First-principles data

formula & symmetry & case & functional & remark & formation energy [eV] \\
\hline
rhombohedral GaLiMn$_{2}$O$_{6}$ & R3, rhombohedral & neutral missing oxygen atom (site 1 of 2), 40-atom supercell, referenced to the pure elements & HSE06 hybrid DFT & doubtful: it includes the strain energy of another functional's geometry & 2.8 \\
triclinic AsGa$_{2}$P & P1, triclinic & neutral arsenic-on-phosphorus antisite defect (site 2 of 4), 32-atom supercell, referenced to the pure elements & DFT-LDA & doubtful: it includes the strain energy of another functional's geometry & 0.1 \\
tetragonal strontium copper oxychloride & I4/mmm, tetragonal & neutral missing oxygen atom, 35-atom supercell, referenced to the pure elements & MACE-MPA-0 (machine-learned potential) & - & 2.7 \\
monoclinic Mo$_{3}$S$_{6}$Se$_{4}$W$_{2}$ & Cm, monoclinic & neutral missing tungsten atom (next to 3 S and 3 Se), 30-atom supercell, referenced to the pure elements & GGA-PBEsol & doubtful: it includes the strain energy of another functional's geometry & 5.9 \\
TiRhPdCu & Pmmm & neutral Ti vacancy, 32-atom cell, from the pure elements & HSE06 hybrid DFT & doubtful: it includes the strain energy of another functional's geometry & 3.1 \\
Y4AlS3 & Cmmm & neutral Y interstitial, 32-atom cell, from the pure elements & MACE-MPA-0 (machine-learned potential) & - & 4.4 \\
tetragonal AuCa$_{2}$Mg & P4/mmm, tetragonal & neutral missing magnesium atom, 32-atom supercell, referenced to the pure elements & DFT-LDA & doubtful: it includes the strain energy of another functional's geometry & 1.0 \\
monoclinic O$_{8}$SiTi$_{3}$ & Cm, monoclinic & neutral missing oxygen atom (site 6 of 8), 36-atom supercell, referenced to the pure elements & GGA-PBEsol & - & 5.1 \\
trigonal CuGaMg$_{3}$PdY$_{3}$ & P3, trigonal & neutral gallium-on-magnesium antisite defect, 27-atom supercell, referenced to the pure elements & HSE06 hybrid DFT & doubtful: it includes the strain energy of another functional's geometry & -0.8 \\
CsCl-type BeTi & - & neutral missing beryllium atom, 64-atom host supercell, Be-rich regime & r2SCAN meta-GGA & - & 1.8 \\
rock-salt strontium sulfide & - & neutral hydrogen interstitial defect, 32-atom host supercell, S-rich regime & HSE06 hybrid DFT & doubtful: it includes the strain energy of another functional's geometry & 2.1 \\
Sc4Sb2PS & P2/m & neutral Sc-on-Sb antisite (site 1 of 2), 32-atom cell, from the pure elements & GGA-PBEsol & - & 3.4 \\